Within r²SCAN, rhombohedral Pt2ZnSn4 [R-3m, no. 166] (keeping the Pt2AuSn4 lattice) is found to have an electronic DOS in a window of about ±0.2 eV centered on the Fermi energy of 0.328 states/eV per atom. KLaZr2O6 [P4/mmm] was studied in GGA-PBEsol, where its bulk elastic modulus equals 167 GPa. trigonal GeF2O3S2 [P3121, no. 152] was studied in HSE06+D3(BJ), where its calculated min. direct gap equals 2.160 eV. trigonal ScNb3C2P2 [P3m1, no. 156] was studied in MACE-MPA-0 (machine-learned potential), where its minimum optical phonon frequency ω_min at the Γ point (imaginary modes negative) equals 101.5 1/cm. tetragonal FeNi6Ge [P4/mmm, no. 123] was studied in SCAN (remark: doubtful: it includes the strain energy of another functional's geometry), where its formation energy equals -0.21 eV/atom. hexagonal LuNiPb [P63mc, no. 186] (at p = 2 GPa) was studied in GGA-PBEsol, where its electronic DOS in a window of about ±0.2 eV centered on the Fermi energy equals 0.675 states/eV per atom. In [Im-3m] was studied in HSE, where its electronic DOS in a window of about ±0.2 eV centered on the Fermi energy equals 0.441 states/eV per atom, its Fermi velocity averaged over the Fermi surface equals 15.79 10⁵ m/s, its C11 equals 37.69 GPa, its C12 equals 38.45 GPa and its C44 equals 9.24 GPa. Within HSE06+D3(BJ), monoclinic acetonitrile (C2H3N) [P21/c, no. 14] (at p = 3 GPa) is found to have a minimum optical phonon frequency ω_min at the Γ point (imaginary modes negative) of 94.33 1/cm. rhombohedral Sc2Se2S [R3m, no. 160] was studied in rev-vdW-DF2, where its formation energy equals -1.80 eV/atom. Within HSE, LaRuSi2 [Cmcm] is found to have a calculated band gap of 0.00 eV. Within GGA-PBEsol, BaPtPb3 [I4mm] (remark: doubtful) is found to have an electronic DOS in a window of about ±0.2 eV centered on the Fermi energy of 0.360 states/eV per atom. tetragonal CrNi6As [P4/mmm, no. 123] was studied in MVS, where its highest spin moment of any atom equals 2.934 Bohr magnetons. monoclinic MnSn2O2Cl2 [C2/m, no. 12] (↑↑↓) was studied in LDA+U, where its highest spin moment of any atom equals 4.017 Bohr magnetons and its ΔE vs. the calculation with initially parallel spins equals -8.113 meV per Mn atom. Within HSE, Fe3AlInSi3 [P-1] (+1% biaxial strain in the (001) plane) is found to have a volume per atom of 12.8 Å^3/atom. Within vdW-DF3-opt2, trigonal NaPdAu3C6N6 [P312, no. 149] (remark: doubtful: the average over energy may be far from the value at the Fermi level itself, and can even change the other way) is found to have an electronic DOS in a window of about ±0.4 eV centered on the Fermi energy of 0.330 states/eV per atom. orthorhombic Co5GaC2 [Immm, no. 71] (biaxially strained by +1% in the (001) plane, cell otherwise fixed) was studied in HSE, where its magnetic moment equals 0.23 μB per atom. rhombohedral K2FeRuO6 [R3m, no. 160] (uniaxial strain ∥ [0001]: -1%) was studied in GGA-PBEsol, where its electronic DOS in a window of about ±0.2 eV centered on the Fermi energy equals 0.349 states/eV per atom, its near-EF spin polarization equals -24.15 %, its highest spin moment of any atom equals 1.154 Bohr magnetons, its strain-induced change in total energy equals 0.437 meV/atom and its uniaxial stress σ (positive in tension) equals -0.669 GPa. rhombohedral CdAlSbSe [R3m, no. 160] was studied in vdW-DF-cx, where its CBM effective mass equals 0.08 m0. Cd2Mg5S4Se3 [R3m] was studied in r²SCAN, where its volume per atom equals 24.8 Å^3/atom. Within HSE, tetragonal SnPtO4 [I41md, no. 109] is found to have a calculated min. direct gap of 2.674 eV. tetragonal ScPtPd2 [P4/mmm, no. 123] was studied in GGA-PBEsol (remark: without LO-TO splitting), where its ω_max(Γ) equals 222 1/cm. rhombohedral BaVF6 [R-3m, no. 166] was studied in GGA-PBEsol, where its highest spin moment of any atom equals 0.946 Bohr magnetons. Within HSE, antifluorite potassium hexabromoosmate (uniaxial strain ∥ [111]: -1%) is found to have a magnetic moment of 0.22 μB per atom. Within SevenNet-0 (machine-learned potential), hexagonal Zr3IrCoNiAl3 [P-6, no. 174] is found to have a volume per atom of 16.6 Å^3/atom. Within rVV10, monoclinic Zr2NbSnS8 [P2/m, no. 10] is found to have a bulk elastic modulus of 38 GPa. monoclinic CdGeCl4 [C2/m, no. 12] was studied in GW (G₀W₀@HSE06), where its calculated min. direct gap equals 5.123 eV. tetragonal carbon disulfide (CS2) [P42/mnm, no. 136] (at p = 2 GPa) was studied in OFR2, where its calculated band gap equals 2.57 eV. Within HSE06+D3, LiAsO2 [P4/nmm] is found to have a volume per atom of 11.0 Å^3/atom. tetragonal Ca3Ga2O6 [I4/mmm, no. 139] (uniaxial strain ∥ [100]: +2%) was studied in HSE, where its reflectance (589 nm) equals 9.328 %, its real part of the complex refractive index at 589 nm equals 1.879, its imaginary part of the refractive index at 589 nm equals 0.000, its real part of the complex refractive index at 193 nm equals 2.175 and its imaginary part of the refractive index at 193 nm equals 0.236. Within r²SCAN, hexagonal Sc4C2SbAs [P-6m2, no. 187] is found to have a volume per atom of 17.3 Å^3/atom. tetragonal Cu3FeS4 [I-42m, no. 121] was studied in BLYP (remark: doubtful: it includes the strain energy of another functional's geometry), where its formation energy equals -0.29 eV/atom. Within MACE-MPA-0 (machine-learned potential), rhombohedral SnPd3Te6 [R3m, no. 160] is found to have a volume per atom of 25.6 Å^3/atom.